compound	symmetry	lab value	theory	remark	result
chromium vanadium oxide (Cr2VO6)	P2_1/c	-	r²SCAN+U	-	largest atomic moment 2.19 μB; magnetisation 0.66 T; size of the spin polarisation at Fermi level 100 %; lead of parallel spins over the best other order 7 meV per magnetic atom
calcium yttrium osmium oxide (Ca2YOsO6)	P2_1/c	-	r²SCAN	-	largest atomic moment 1.39 μB; magnetisation 0.00 T; lead of parallel spins over the best other order -31 meV per magnetic atom
ZrFe2Ir4Pt intermetallic	I4/mmm	-	r²SCAN	-	largest atomic moment 3.14 μB; magnetisation 0.00 T; size of the spin polarisation at Fermi level 0.0 %; lead of parallel spins over the best other order -136 meV per magnetic atom
gadolinium hafnium boride (GdHfB8)	Cmmm	-	r²SCAN	-	largest atomic moment 6.94 μB; magnetisation 0.00 T; size of the spin polarisation at Fermi level 0.0 %; lead of parallel spins over the best other order -6 meV per magnetic atom
manganese chromium selenide (Mn2CrSe3)	P6_3/mcm	-	r²SCAN	-	largest atomic moment 4.36 μB; magnetisation 0.40 T; lead of parallel spins over the best other order -103 meV per magnetic atom
manganese palladium fluoride (MnPdF4)	P2	-	r²SCAN+U	-	largest atomic moment 4.20 μB; magnetisation 0.44 T
lithium molybdenum chloride (Li3MoCl6)	R3m	-	r²SCAN+D4	-	largest atomic moment 1.74 μB; magnetisation 0.00 T; lead of parallel spins over the best other order -145 meV per magnetic atom
cesium thallium vanadium fluoride (Cs2TlVF6)	Fm-3m	-	r²SCAN	the magnetic order is undecided	largest atomic moment 1.53 μB; magnetisation 0.12 T; lead of parallel spins over the best other order 0.0 meV per magnetic atom
UAu4Al4	I4/mmm	-	r²SCAN	-	largest atomic moment 2.66 μB; magnetisation 0.00 T; size of the spin polarisation at Fermi level 0.0 %; lead of parallel spins over the best other order -4 meV per magnetic atom
MnAcPO	P4/nmm	-	r²SCAN	-	largest atomic moment 3.81 μB; magnetisation 0.00 T; lead of parallel spins over the best other order -521.8 meV per magnetic atom
MnGd2C2Br	Amm2	-	r²SCAN+rVV10	the magnetic order is undecided	largest atomic moment 7.02 μB; magnetisation 0.00 T; size of the spin polarisation at Fermi level 0.0 %; lead of parallel spins over the best other order -34.4 meV per magnetic atom
barium cobalt oxide (BaCo2O4)	Cmc2_1	-	r²SCAN+U	-	largest atomic moment 2.72 μB; magnetisation 0.00 T; lead of parallel spins over the best other order -262 meV per magnetic atom
thallium copper manganese oxide (TlCuMnO2)	Ima2	-	r²SCAN	-	largest atomic moment 3.85 μB; magnetisation 0.00 T; lead of parallel spins over the best other order -85 meV per magnetic atom
CoCr2O7	Cmcm	-	r²SCAN+U	the magnetic order is undecided	largest atomic moment 2.58 μB; magnetisation 0.00 T; lead of parallel spins over the best other order 0.0 meV per magnetic atom
iron tin antimonide (Fe3Sn2Sb)	P6/mmm	-	GGA-PBE	-	largest atomic moment 2.23 μB; magnetisation 0.00 T; size of the spin polarisation at Fermi level 0.0 %; lead of parallel spins over the best other order -2 meV per magnetic atom
PtNiGe2O6	Cmmm	-	r²SCAN+U	the magnetic order is undecided	largest atomic moment 1.70 μB; magnetisation 0.00 T; size of the spin polarisation at Fermi level 0.0 %; lead of parallel spins over the best other order -2.2 meV per magnetic atom
Fe2OCl2	Fddd	-	r²SCAN+U	-	largest atomic moment 3.35 μB; magnetisation 0.00 T; lead of parallel spins over the best other order -49.8 meV per magnetic atom
FeTiO4H	Pc	-	r²SCAN+U	-	largest atomic moment 3.98 μB; magnetisation 0.00 T; lead of parallel spins over the best other order -11 meV per magnetic atom
sodium vanadium oxide (Na2VO3)	Fddd	-	r²SCAN+U	-	largest atomic moment 0.82 μB; magnetisation 0.18 T; lead of parallel spins over the best other order 7 meV per magnetic atom
silver cobalt fluoride (AgCoF3)	C2/m	-	r²SCAN+U	the magnetic order is undecided	largest atomic moment 2.64 μB; magnetisation 0.48 T; lead of parallel spins over the best other order 0.0 meV per magnetic atom
Fe2CoGa	P4/mmm	Fe2CoGa (L2_1, Fm-3m): saturation moment per atom = 1.27 μB	r²SCAN	-	largest atomic moment 2.82 μB; magnetisation 0.00 T; size of the spin polarisation at Fermi level 0.0 %; lead of parallel spins over the best other order -53.5 meV per magnetic atom
manganese thallium arsenide (MnTlAs)	P4/nmm	-	r²SCAN	-	largest atomic moment 3.89 μB; magnetisation 0.00 T; size of the spin polarisation at Fermi level 0.0 %; lead of parallel spins over the best other order -364.5 meV per magnetic atom
OsTiPbNaO6	F-43m	-	r²SCAN+rVV10	-	largest atomic moment 1.09 μB; magnetisation 0.00 T; size of the spin polarisation at Fermi level 0.0 %
barium iron ruthenium oxide (Ba2FeRuO6)	I4/mmm	-	r²SCAN+U	-	largest atomic moment 3.88 μB; magnetisation 0.00 T